First-principles data

Ba3InRu2O9 (space group P63/mmc)
functional: r2SCAN+DMFT at 600 K
resistivity change with the assumed scattering rate scaled by 0.1: 14 %
κ<sub>el</sub> (DMFT, PM phase, T = 600 K): 0.4 W m⁻¹ K⁻¹

Zr<sub>2</sub>CN (space group R-3m)
functional: DFT (r2SCAN)
superconducting gap variation across the Fermi surface (r2SCAN, SOC-corrected where applicable): 31 %
London magnetic penetration depth of the defect-free crystal (r2SCAN plus any SOC correction): 37 nm
clean-limit coherence length (r2SCAN, with any SOC correction): 354 nm
product λ⟨ω²⟩ of EPC constant and mean square phonon frequency in r2SCAN, with any SOC correction: 1074 meV²
ω<sub>log</sub>: 38.2 meV